r²SCAN+rVV10 gives iPrOH adsorbed on a free monolayer of h-BN (coverage 0.74 per nm², intact) a shortest nonbonded O···B distance between adsorbate O and surface B of 2.88 Å.